DFT results

Sr2AuO2I (space group R-3m); HSE06; calculated lowest direct band-gap energy E_dir 3.748 eV
Hf2ZrGa3Al6 (space group Fmmm), +1.6% biaxial strain in the (001) plane; GGA-PBEsol (remark: without LO-TO splitting); highest-frequency Γ mode without LO–TO splitting 316 1/cm
Hf2CSn MAX phase, [1-100], [0001] shear strain component = +2.25%; GGA-PBEsol; DOS within ~0.2 eV of EF 0.377 states/eV per atom; strain energy per atom 2.885 meV/atom; shear stress 2.391 GPa
SrIrO6I (space group P312); BLYP (remark: without LO-TO splitting); highest-frequency Γ mode without LO–TO splitting 623 1/cm
VNi (space group P2_1/m); GGA-PBEsol; frequency of the lowest Γ-point optical mode (negative values denote imaginary frequencies) 130.3 1/cm
vanadium aluminum carbide (V2AlC) (space group R3m); HSE06; DOS within ~0.2 eV of EF 0.417 states/eV per atom; mean carrier speed at the Fermi energy 4.254 10⁵ m/s
In2AlGaO6 (space group Cm); LDA; calculated band-gap energy 1.95 eV
vanadium carbide (VC) (space group Cmcm); HSE06; DOS within ~0.2 eV of EF 0.325 states/eV per atom; mean carrier speed at the Fermi energy 6.627 10⁵ m/s
nitrosyl fluoride (NOF) (space group P2_12_12_1), pressure: 4.5 GPa; r2SCAN+D3(BJ) (remark: doubtful: the cells may differ in a second way, such as a distortion that only some of them made, so their differences needn't come from the stated change; without LO-TO splitting); highest-frequency Γ mode without LO–TO splitting 2179 1/cm
Ag2InAlSe4 (space group I-4); HSE06 (remark: without LO-TO splitting); highest-frequency Γ mode without LO–TO splitting 348 1/cm
Ag2InGaSSe3 (space group P1); r²SCAN; hole effective mass (harmonic mean over directions) 0.291 m₀; maximum phonon frequency at Γ (simulation cell) 325.9 1/cm; Ag2In2SSe3–Ag2Ga2SSe3 mixing energy (C2 endmembers as reference) 0.706 meV/atom
Ag2CdSiSSe3 (space group Cm), +2% equibiaxial strain in (001), other strain components zero; r2SCAN+rVV10; calculated lowest direct band-gap energy E_dir 0.820 eV
Sr2Mg3O5 (space group Immm); GGA-PBEsol (remark: without LO-TO splitting); highest-frequency Γ mode without LO–TO splitting 595 1/cm
ordered Sn0.625Si0.375 (space group P-43m); PET-OMat-S (machine-learned potential) (remark: without LO-TO splitting); highest-frequency Γ mode without LO–TO splitting 316 1/cm
Cd6S2Te3Se (space group Cm); GGA-PBEsol; formation energy -0.46 eV atom⁻¹
MgZnO2 (space group R-3m), +3.6% shear strain between [0001] and [11-20]; RS-DDH; calculated band-gap energy 5.12 eV; vs experiment: Mg0.5Zn0.5O (alloy): band gap 4.5 eV (film)
Mg2Pd2Sn (space group Immm); HSE06; calculated band-gap energy 0.00 eV
V6Mo3MnCr2 (space group Cmmm), +2.4% strain applied along the [010] axis; r2SCAN+rVV10; DOS within ~0.4 eV of EF 0.747 states/eV per atom; strain energy per atom 3.152 meV/atom; longitudinal stress in uniaxial tension (+) or compression (−) 3.510 GPa
L21 FeCo2In; RPA@PBEsol (remark: doubtful: it includes the strain energy of another functional's geometry); formation energy 0.00 eV atom⁻¹
Ga2Se2Te (space group I4_1md), +3% (100) biaxial strain; B1WC; calculated lowest direct band-gap energy E_dir 2.305 eV
K2ScInO4 (space group P2/m); SevenNet-0 (machine-learned potential); average volume per atom 14.6 Å^3/atom
InAl2S3 (space group C2/m); r2SCAN+D4; hole effective mass (harmonic mean over directions) 1.293 m₀
Nb2W3C2N3 (space group P3m1); GGA-PBEsol; frequency of the lowest Γ-point optical mode (negative values denote imaginary frequencies) 90.68 1/cm; ρph(300 K) in the ab plane 25.94 μΩ·cm; phonon-limited electrical resistivity ρc at 300 K 42.73 μΩ·cm; EPC constant λ 0.331; average distance an electron travels between collisions at 300 K 9.900 nm
TaWMo2P4 (space group Amm2); GGA-PBEsol; θD from the mean sound velocity 520.1 K